Simulation summary

aluminum nitride, interstitial N complexed with a Si dopant on an Al site, charge -1, spin 1/2, about C1 symmetry, nucleus: N with 1 N at 1.47 Å, 1 Si at 1.71 Å and 3 Al at 2.00 to 2.22 Å, part of the defect, 1.71 Å from the atom with the most spin
functional: r²SCAN on HSE06 geometries
remark: this charge is never the stable one; in a test radical the isotropic part was over 25% off the all-electron value
isotropic ¹⁴N hyperfine coupling a: -0.14 MHz
axial ¹⁴N hyperfine coupling b (A∥ = a + 2b): 0.13 MHz